r2SCAN meta-GGA predicts that Hf4La3N3 (P3, trigonal) has a ρ_calc of 9.60 g cm⁻³, an energy above the convex hull of competing phases of 48 meV/atom, a cohesive energy Ec of 6.30 eV/atom and a Fermi-level density of states of 0.48 per eV per atom.

r2SCAN+U gives CdInMoO4 (Imma) a ρ_calc of 6.73 g cm⁻³ and an energy above the convex hull of competing phases of 6 meV/atom.